Computed values

compound  space group  theory  result
BiSbSe3  P2/m  PET-MAD-S 1.6+D3(BJ) (machine-learned potential)  formation enthalpy -0.37 eV atom⁻¹
rhombohedral BaSrInRh₃O₈  R3m  PBE0-1/3  cell volume per atom 14.5 Å³ per atom